4H-silicon carbide, C_Si-C_i complex, 4H polytype, charge +1, spin 1/2, on the quasi-cubic site of Si, about Cs symmetry, nucleus: C with 1 C at 1.52 Å and 3 Si at 1.88 to 1.98 Å, 1.52 Å from the atom with the most spin, mean of 2 alike; PBEsol on HSE06 geometries; isotropic ¹³C hyperfine coupling a: -9.15 MHz; axial ¹³C hyperfine coupling b (A∥ = a + 2b): 3.80 MHz; net spin on the atom (in its Voronoi cell): 0.041 electrons
bixbyite indium oxide [Ia-3, #206], C_O, charge +3, spin 1/2, about C1 symmetry, nucleus: C with 2 O at 1.28 Å and 1 In at 2.12 Å, part of the defect, 2.12 Å from the atom with the most spin; DD-PBE0 on HSE06 geometries (remark: this charge is never the stable one); isotropic ¹³C hyperfine coupling a: 108 MHz; axial ¹³C hyperfine coupling b (A∥ = a + 2b): 7.40 MHz; net spin on the atom (in its Voronoi cell): 0.069 electrons